{"formula": "a-SiO2 with a surface OH coverage of 4.1 per nm²", "case": "reaction O-[C3H9Si]* + HfCpCl3 → O-Hf(C5H5)Cl2* + [C3H9Si]Cl (HfCpCl3 = trichloro(cyclopentadienyl)hafnium) at a full inhibitor layer of (dimethylamino)trimethylsilane (bound by SiMe3(NMe2) + H* → SiC3H9* + C2H7N; 2.8 per nm²), 1.45 nm² of surface per supercell", "xc": "r2SCAN+rVV10", "remark": "not checked against measurements; one patch of a glass that a learned potential made; the slab has a lower form", "transition-state energy relative to the separated reactants [eV]": 1.43, "energy barrier with respect to the adsorbed state [eV]": 2.00, "reaction energy before product desorption, relative to the separated reactants [eV]": 0.15, "reaction energy including product desorption, relative to the separated reactants [eV]": 0.25}